Computed values

According to HSE06+D3(BJ), a two-dimensional crystal of trigonal AgNbS4Ta (P3m1) (number of layers: 1) has a theoretical band gap of 0.00 eV.